According to r2SCAN with HSE06 band edges, a N-on-O substitution in cubic Mg6TiO8 (Fm-3m) (24e site (0.23, 0, 0)) has a (+1/+2) charge transition level above the VBM of 0.54 eV, a (+1/+2) charge transition level below the CBM of 4.93 eV, a (0/+1) charge transition level above the VBM of 1.27 eV, a (0/+1) charge transition level below the CBM of 4.20 eV, a (-1/0) charge transition level above the VBM of 2.29 eV and a (-1/0) charge transition level below the CBM of 3.18 eV.